| Compound | Symmetry | Case | Functional | Remark | Result |
|---|---|---|---|---|---|
| α-Ga2O3 | R-3c | Si on O's site | r²SCAN with HSE06 band edges | an unsure finite-size correction; the host's gap may be too narrow; the carriers probably lie mostly on the host's atoms | transition level ε(6+/4+) measured from the VBM 2.23 eV; transition level ε(6+/4+) measured down from the CBM 2.41 eV |
| As2Se3 | C2/m | Al at an interstitial site | HSE06 + a hydrogenic model with r²SCAN's band mass | a lower state may be missing; this method missed its lab check | transition level ε(1+/0) measured from the VBM 1.02 eV; transition level ε(1+/0) measured down from the CBM 0.00 eV |
| beta-Si3N4 | - | pair made of Ti at the Si position and Mg at the Si position, total spin moment of 1 μB in the -1 charge state and 0 μB in the -2 charge state | DD-r²SCAN | - | transition level ε(1-/2-) measured from the VBM 1.91 eV; transition level ε(1-/2-) measured down from the CBM 5.04 eV |
| ferroelectric NbLiO3 | R3c | Au at the Nb position | DD-RSH-CAM | spin-orbit coupling matters here, and is left out; less sure for a partly filled d or f shell | transition level ε(0/2-) measured from the VBM 3.01 eV; transition level ε(0/2-) measured down from the CBM 3.18 eV; transition level ε(2-/3-) measured from the VBM 3.80 eV; transition level ε(2-/3-) measured down from the CBM 2.40 eV; transition level ε(3-/4-) measured from the VBM 4.17 eV; transition level ε(3-/4-) measured down from the CBM 2.02 eV |